First-principles data

With DFT (r2SCAN), we obtain for ReNi7 in No. 225 a N(E) within ~0.2 eV of EF of 1.194 states/eV per atom, a spin polarisation near the Fermi level of -24.25 % and a highest spin magnetic moment among all atomic sites of 0.889 Bohr magnetons.